Computed values

Calculations on the band of the bend of SiH bonded to three Si (4 modes per cell) at the reacting site before the step Si-H* + SiMe3Cl → Si-SiMe3* + HCl on Si(100)-(2×1), with one H on each dimer atom (1.2 nm² cell) with DFT-PBEsol (remark: not checked against measurements; rough, from few k-points) yield an infrared intensity (per cell, summed over both in-plane directions) of 1200 km/mol.
Calculations on the band of the skeletal bend at C bonded to two C and Si (mixed with the C-C stretch of CH bonded to two C; Si-C stretch of C bonded to two C and Si; one mode per cell) at the reacting site after the step O-H* + SiPh(OMe)3 → O-SiPh(OMe)2* + MeOH on amorphous SiO2 with 4.1 OH/nm² (slab model with a cell area of 1.5 nm²) with rev-vdW-DF2 (remark: not checked against measurements; one small patch, and a learned potential made the glass; the product may have lower forms) yield an infrared intensity (per cell, field normal to the surface) of 15 km/mol.